[M05-2X] C10H6S2 in P-1, at 1 GPa: theoretical smallest direct gap = 5.607 eV